diamond (carbon), Ti_C center, charge -1, spin 1/2, about D2d symmetry, nucleus: C with 4 C at 1.54 Å, 4.36 Å from the atom with the most spin, mean of 8 alike | DFT-HSE06 | principal ¹³C hyperfine coupling constant of smallest magnitude 1.48 MHz | middle principal component of the carbon-13 HFC tensor (ordered by magnitude) 1.56 MHz | ¹³C hyperfine tensor eigenvalue with the largest absolute value 2.35 MHz | part of the ¹³C hyperfine constant a_iso due to core-electron spin polarization -0.06 MHz
4H-silicon carbide, Cr_Si center, 4H polytype, charge +1, spin 1/2, on the hexagonal site of Si, about C1 symmetry, nucleus: C with 1 Cr at 1.89 Å and 3 Si at 1.90 to 1.92 Å, 1.89 Å from the atom with the most spin, mean of 3 alike | DFT-HSE06 | principal ¹³C hyperfine coupling constant of smallest magnitude -23.8 MHz | middle principal component of the carbon-13 HFC tensor (ordered by magnitude) -29.6 MHz | ¹³C hyperfine tensor eigenvalue with the largest absolute value -33.7 MHz | part of the ¹³C hyperfine constant a_iso due to core-electron spin polarization 8.46 MHz
beta-Si3N4 (P63/m), C on Si's site next to a vacancy of N, charge 0, spin 1/2, on the N site with 3 Si at a mean 1.73 Å, about Cs symmetry, nucleus: C with 3 N at 1.45 to 1.46 Å, part of the defect and with the most spin | DFT-HSE06 | principal ¹³C hyperfine coupling constant of smallest magnitude 181 MHz | middle principal component of the carbon-13 HFC tensor (ordered by magnitude) 182 MHz | ¹³C hyperfine tensor eigenvalue with the largest absolute value 392 MHz | part of the ¹³C hyperfine constant a_iso due to core-electron spin polarization -80.4 MHz
alpha-quartz silicon dioxide (P3_221), C_Si-O_i associate, charge +1, spin 1/2, about C1 symmetry, nucleus: C with 3 O at 1.27 to 1.28 Å, part of the defect, 3.01 Å from the atom with the most spin | DFT-HSE06 | principal ¹³C hyperfine coupling constant of smallest magnitude -0.68 MHz | middle principal component of the carbon-13 HFC tensor (ordered by magnitude) -0.74 MHz | ¹³C hyperfine tensor eigenvalue with the largest absolute value 1.27 MHz | part of the ¹³C hyperfine constant a_iso due to core-electron spin polarization 0.08 MHz
magnesia (MgO), C_O center, charge 0, spin 1, about D3d symmetry, nucleus: C with 6 Mg at 2.18 Å, part of the defect and with the most spin | DFT-HSE06 | principal ¹³C hyperfine coupling constant of smallest magnitude 42.8 MHz | middle principal component of the carbon-13 HFC tensor (ordered by magnitude) 42.8 MHz | ¹³C hyperfine tensor eigenvalue with the largest absolute value -58.2 MHz | part of the ¹³C hyperfine constant a_iso due to core-electron spin polarization -76.0 MHz
silicon (Si), Au_Si-C_Si associate, charge 0, spin 1/2, about Cs symmetry, nucleus: C with 3 Si at 1.93 Å and 1 Au at 2.23 Å, part of the defect, 4.08 Å from the atom with the most spin | DFT-HSE06 | principal ¹³C hyperfine coupling constant of smallest magnitude -0.45 MHz | middle principal component of the carbon-13 HFC tensor (ordered by magnitude) -6.37 MHz | ¹³C hyperfine tensor eigenvalue with the largest absolute value -7.46 MHz | part of the ¹³C hyperfine constant a_iso due to core-electron spin polarization -1.14 MHz
monoclinic ZrO2 (P21/c), C on O's site, charge +2, spin 1, on the O site with 3 Zr at a mean 2.09 Å, about C1 symmetry, nucleus: C with 1 O at 1.32 Å and 3 Zr at 2.37 to 2.44 Å, part of the defect and with the most spin | DFT-HSE06 (remark: this charge is never the stable one; the ground state is unsure) | principal ¹³C hyperfine coupling constant of smallest magnitude 3.46 MHz | middle principal component of the carbon-13 HFC tensor (ordered by magnitude) 92.2 MHz | ¹³C hyperfine tensor eigenvalue with the largest absolute value 101 MHz | part of the ¹³C hyperfine constant a_iso due to core-electron spin polarization -66.8 MHz